FeCoSi (space group P-3m1); DFT-PBE; mean atomic volume: 11.0 Å3/atom
trigonal CaCl₄Ge₂ (space group P3̄m1, no. 164); r2SCAN+rVV10; mean atomic volume: 27.9 Å3/atom
orthorhombic F₈FeGe (space group Pmn2₁, no. 31); r2SCAN+U+rVV10; mean atomic volume: 11.8 Å3/atom
TlSr2TaO6 (space group R-3); r2SCANh; magnetization M: 0.00 μB per atom